DFT results

rhombohedral AgNi3Sb8 (R-3)
functional: DFT (r2SCAN)
Ni–Sb nearest-neighbor distance: 2.56 angstrom
Ag–Sb nearest-neighbor distance: 2.81 angstrom

tetragonal AlCu3 (I4/mmm)
functional: DFT (r2SCAN)
Cu–Al nearest-neighbor distance: 2.56 angstrom
dNN(Cu–Cu): 2.56 angstrom

rhombohedral InCu2PdSc4 (R-3m)
functional: DFT (r2SCAN)
Sc–Pd nearest-neighbor distance: 2.73 angstrom
Sc–Cu nearest-neighbor distance: 2.81 angstrom
Sc–In nearest-neighbor distance: 2.95 angstrom

trigonal Au2YLaGe2 (P3m1)
functional: DFT (r2SCAN)
Au–Ge nearest-neighbor distance: 2.59 angstrom
Y–Au nearest-neighbor distance: 3.02 angstrom
La–Ge nearest-neighbor distance: 3.12 angstrom

rhombohedral Al3Fe14Dy2 (R-3m)
functional: DFT (r2SCAN)
dNN(Fe–Fe): 2.39 angstrom
Fe–Al nearest-neighbor distance: 2.47 angstrom
Dy–Fe nearest-neighbor distance: 3.02 angstrom

KZnFeF6 (Imma)
functional: r²SCAN+U
Fe–F nearest-neighbor distance: 1.92 angstrom
Zn–F nearest-neighbor distance: 1.95 angstrom
K–F nearest-neighbor distance: 2.68 angstrom

NiPtSb (P21/m)
functional: DFT (r2SCAN)
Ni–Sb nearest-neighbor distance: 2.51 angstrom
Pt–Sb nearest-neighbor distance: 2.62 angstrom

rhombohedral Zn3BaFr2F12 (R-3m)
functional: DFT (r2SCAN)
Zn–F nearest-neighbor distance: 1.88 angstrom
Ba–F nearest-neighbor distance: 2.65 angstrom
Fr–F nearest-neighbor distance: 2.96 angstrom

monoclinic Ta2Sc4Ge3C3 (C2/c)
functional: DFT (r2SCAN)
Ta–C nearest-neighbor distance: 2.13 angstrom
Sc–C nearest-neighbor distance: 2.31 angstrom
dNN(Ge–Ge): 2.77 angstrom

rhombohedral In4AuPd2 (R-3m)
functional: DFT (r2SCAN)
Pd–In nearest-neighbor distance: 2.71 angstrom
Pd–Au nearest-neighbor distance: 2.78 angstrom

monoclinic C13H10N4S (C2/c)
functional: r²SCAN+rVV10
C–H nearest-neighbor distance: 1.08 angstrom
dNN(N–N): 1.31 angstrom
C–N nearest-neighbor distance: 1.37 angstrom
dNN(C–C): 1.39 angstrom
C–S nearest-neighbor distance: 1.69 angstrom

tetragonal InCu4La2Ge3 (P-4m2)
functional: DFT (r2SCAN)
Cu–Ge nearest-neighbor distance: 2.41 angstrom
Cu–In nearest-neighbor distance: 2.60 angstrom
La–Ge nearest-neighbor distance: 3.22 angstrom

orthorhombic Sn2Rb3Br4Cl3 (Imm2)
functional: r²SCAN+rVV10
Sn–Br nearest-neighbor distance: 2.74 angstrom
Sn–Cl nearest-neighbor distance: 2.78 angstrom
Rb–Br nearest-neighbor distance: 3.34 angstrom
Rb–Cl nearest-neighbor distance: 3.42 angstrom

rhombohedral CrLuSr3O6 (R-3c)
functional: r²SCAN+U
Cr–O nearest-neighbor distance: 2.02 angstrom
Lu–O nearest-neighbor distance: 2.22 angstrom
Sr–O nearest-neighbor distance: 2.52 angstrom

monoclinic MnICl (P2_1/c)
functional: r²SCAN+U+rVV10
Mn–Cl nearest-neighbor distance: 2.56 angstrom
Mn–I nearest-neighbor distance: 2.88 angstrom

monoclinic TiLaSiO5 (C2/c)
functional: r²SCAN+U
Si–O nearest-neighbor distance: 1.64 angstrom
Ti–O nearest-neighbor distance: 1.89 angstrom
La–O nearest-neighbor distance: 2.35 angstrom